Computed values

monoclinic Al3YO6 in Cm was studied in MACE-MPA-0 (machine-learned potential), where its volume equals 11.3 Å³ per atom.
tetragonal Sn2TlCs3Cl12 in P-4m2 was studied in DFT-PBEsol, where its volume equals 29.8 Å³ per atom.
Within PET-OMat-S (machine-learned potential), CoPtNi6Si8 in Pm is found to have a volume of 12.5 Å³ per atom.
Within SevenNet-0 (machine-learned potential), rhombohedral CdPbSeTe in R3m is found to have a volume of 29.1 Å³ per atom.
Within MACE-MPA-0 (machine-learned potential), Co2NiCu2 in Immm is found to have a volume of 11.3 Å³ per atom.
Within PBE+D3, monoclinic Zn2MgO3 in Cm is found to have a volume of 12.2 Å³ per atom.
monoclinic SnTiS4 in P2/m was studied in PBE+D3(BJ), where its volume equals 20.4 Å³ per atom.
Within DFT-PBEsol, rhombohedral ordered In0.6Ga0.4P0.4As0.6 in R3m is found to have a volume of 24.9 Å³ per atom.
Within DFT-r2SCAN, triclinic Hg2CdZn3S6 in P1 is found to have a volume of 22.5 Å³ per atom.
cubic Y3LaN4 in Pm-3m was studied in DFT-r2SCAN, where its volume equals 15.7 Å³ per atom.
monoclinic Ni2Pt in P2/m was studied in PET-OMat-S (machine-learned potential), where its volume equals 12.6 Å³ per atom.
Within SevenNet-l3i5 (machine-learned potential), orthorhombic Ir2MoTaSi2 in Pmc21 is found to have a volume of 14.7 Å³ per atom.
tetragonal Al6CuAuLa2 in P4mm was studied in vdW-DF-cx, where its volume equals 20.1 Å³ per atom.
Within PET-OMat-S (machine-learned potential), rhombohedral Sn3SiGeC3 in R3m is found to have a volume of 17.5 Å³ per atom.
Within DFT-PBEsol, orthorhombic ordered PdGe0.5Si0.5 in Pmn21 is found to have a volume of 15.2 Å³ per atom.
tetragonal RhLaGe3 in I4mm was studied in DFT-PBE, where its volume equals 20.2 Å³ per atom.
Within PET-OMAD-S (machine-learned potential), ZrTiGe2Si2 in C2 is found to have a volume of 15.9 Å³ per atom.
Within SevenNet-0 (machine-learned potential), NbMo2 in Fmmm is found to have a volume of 16.7 Å³ per atom.
Within Tersoff (force field), cubic Si5C3 in P-43m is found to have a volume of 12.5 Å³ per atom.
α-CsSO2F was studied in DFT-PBEsol, where its volume equals 22.0 Å³ per atom.
Within MACE-MPA-0 (machine-learned potential), orthorhombic Al3Co6TaNi2 in Pmm2 is found to have a volume of 12.0 Å³ per atom.
Ga3Al3As2PSb3 in P31m was studied in PBE+D3(BJ), where its volume equals 25.2 Å³ per atom.
Within PET-OMat-S (machine-learned potential), orthorhombic ordered Mg0.5Cd0.5ScV in Cmmm is found to have a volume of 19.8 Å³ per atom.
trigonal ordered In0.5Ga0.5Sb in P3m1 was studied in DFT-PBEsol, where its volume equals 31.6 Å³ per atom.
hexagonal Ni2AsI in P-6m2 was studied in PET-OMat-S (machine-learned potential), where its volume equals 17.9 Å³ per atom.
Within DFT-PBE, ScInN2 in Pmmn is found to have a volume of 12.3 Å³ per atom.
InBGaAl2P5 in R3m was studied in DFT-PBEsol, where its volume equals 19.5 Å³ per atom.
Within r²SCAN+D3(BJ), TiSnSe2Te2 in Pm is found to have a volume of 27.5 Å³ per atom.
Ir4AlGa3 in Im-3m was studied in DFT-PBEsol, where its volume equals 13.7 Å³ per atom.
triclinic ordered In0.5Ga0.5P0.25Sb0.5As0.25 in P1 was studied in PET-MAD-S 1.6+D3(BJ) (machine-learned potential), where its volume equals 27.2 Å³ per atom.
Within DFT-PBEsol, rhombohedral ordered AlP0.5As0.5 in R3m is found to have a volume of 21.7 Å³ per atom.
Within DFT-PBE, cubic Ag4SO in P-43m is found to have a volume of 22.2 Å³ per atom.